Compound  System  Theory  Remark  Lower bound on the uptake rate on Ru(0001) relative to that on SiOCH at 150 °C, as log10  Upper limit of log10(R_Ru(0001)/R_SiOCH) for uptake at 150 °C
bare Ru(0001) versus methylated amorphous SiO2 (a model of SiOCH), with 2.8 Si-CH3 and 1.4 OH per nm²  initial uptake of bis(ethylcyclopentadienyl)ruthenium after the inhibitor CF3COOH (100 Pa; a full layer wherever it stays), precursor at 10 Pa  transition-state theory on optB88-vdW//r²SCAN+rVV10 (no better than guessing on published processes)  r2SCAN+rVV10 missed its lab check on sticking probabilities; first steps on ideal surfaces, not a film's selectivity; one patch of a glass that a learned potential made; the limits are for a further step that takes 1 s or no time; the slab may have a lower form; this approach missed its lab check on selectivity  -33.3  -29.6